crystal & space group & case & method & remark & result \\
\hline
hexagonal La$_{2}$O$_{3}$ & P-3m1 & O self-interstitial paired with La-site Si, in its lowest form at each charge & hybrid DFT (HSE06) & the pair may not be bound; not checked against measurements & relaxation volume in charge state +1 with the Fermi level at the valence band maximum 11.6 Å3; relaxation volume ΔV$_{rel}$ of the +1 charge state, Fermi energy at the conduction band edge 12.4 Å3; change in formation energy per unit tensile biaxial strain in the (001) plane for charge state +1 with the Fermi level at the valence band maximum 177 meV/%; rate of change of the formation energy with uniaxial-stress tensile strain along [100], q = +1, Fermi energy at the valence band edge, lowest value over orientations -40 meV/%; maximum strain derivative of the defect formation energy over orientations, uniaxial tension along [100], charge state +1, Fermi level at the VBM 65 meV/% \\
bixbyite In2O3 & Ia-3 & C on O's site next to F on O's site, in its lowest form at each charge & DFT (r2SCAN) & not checked against measurements & relaxation volume in charge state +1 with the Fermi level at the valence band maximum 7.3 Å3; relaxation volume ΔV$_{rel}$ of the +1 charge state, Fermi energy at the conduction band edge 12.7 Å3; min. slope of formation energy vs. (001) biaxial tensile strain across orientational variants of the defect, q = +1, E$_{F}$ = VBM -178 meV/%; biaxial strain coefficient of the defect formation energy ((001) plane, tensile positive), highest value over all orientations, charge state +1, Fermi energy at the valence-band edge 89 meV/%; rate of change of the formation energy with uniaxial-stress tensile strain along [110], q = +1, Fermi energy at the valence band edge, lowest value over orientations -113 meV/%; maximum strain derivative of the defect formation energy over orientations, uniaxial tension along [110], charge state +1, Fermi level at the VBM 62 meV/% \\